Calculated properties

Crystal & Symmetry & measured & Functional & Theoretical electronic band gap [eV] \\
\hline
TiO₂ & Pnma, no. 62 & TiO2 (anatase, I41/amd): band gap 3.18 eV & DFT (LDA) & 2.9 \\
In₂Al₂As₂SbP & P1, no. 1 & - & DFT-PBEsol & 0.2 \\